DFT results

europium selenide (EuSe) (No. 221) / r²SCAN+rVV10 / elastic constant (C11): 140 GPa / elastic constant (C12): 10.8 GPa / elastic constant (C44): 7.9 GPa
C10H8ClN3O2 (P-1) / r²SCAN+rVV10 / elastic constant (C44): 8.0 GPa / elastic constant (C55): 9.6 GPa / elastic constant (C66): 4.0 GPa / elastic constant (C14): -1.1 GPa / elastic constant (C15): -1.9 GPa / elastic constant (C16): -0.1 GPa
Cs2LiV3F12 (No. 148) / r²SCAN+U / elastic constant (C15): 0.7 GPa
half-Heusler TmPtSb / r2SCAN meta-GGA / elastic constant (C11): 184 GPa / elastic constant (C12): 79.1 GPa / elastic constant (C44): 59.9 GPa
C12H10Cl2N2Zn (No. 2) / r²SCAN+rVV10 / elastic constant (C11): 17.4 GPa / elastic constant (C12): 11.5 GPa / elastic constant (C13): 11.4 GPa / elastic constant (C22): 25.4 GPa / elastic constant (C23): 11.8 GPa / elastic constant (C33): 19.5 GPa
TmNiB4 (Pbam) / r2SCAN meta-GGA / elastic constant (C44): 115 GPa / elastic constant (C55): 125 GPa / elastic constant (C66): 216 GPa
CsRbZnSn (P21/m) / r2SCAN meta-GGA / elastic constant (C44): 14.3 GPa / elastic constant (C55): 6.9 GPa / elastic constant (C66): 4.6 GPa / elastic constant (C15): -3.9 GPa / elastic constant (C25): 3.2 GPa / elastic constant (C35): 1.9 GPa
InGaSn (No. 69) / r2SCAN meta-GGA (remark: elastically unstable) / elastic constant (C44): 0.4 GPa / elastic constant (C55): -0.6 GPa / elastic constant (C66): -0.8 GPa